DFT results

vanadium molybdenum silicide VMo₄Si₁₀ in I4/mmm
functional: DFT-HSE06
heat of formation: -0.53 eV/atom

L12 TiAl3 in Pm-3m
functional: DFT-r2SCAN
heat of formation: -0.42 eV/atom
experiment: TiAl3 (I4/mmm): formation enthalpy -34 kcal/mol

ClF₂GeK in P2₁/m
functional: DFT-r2SCAN
heat of formation: -2.25 eV/atom

Zr-Pd-Au-Zn compound Zr₃PdAu₂Zn₃ in P6̄2m
functional: DFT-r2SCAN
remark: doubtful: it includes the strain energy of another functional's geometry
heat of formation: -0.54 eV/atom